{"formula": "low-density a-InGaZnO₄ (ρ = 5.53 g/cm³)", "case": "O atom (neighbours Ga at 1.85 Å (which has 4 O), Ga at 1.87 Å (4 O), Zn at 1.96 Å (4 O)), defect-free quenched configuration #4", "xc": "r2SCAN ΔSCF", "remark": "not checked against measurements; a learned potential made the glass", "E_B(O 1s) − ⟨E_B(O 1s, defect-free film)⟩ [eV]": 0.63}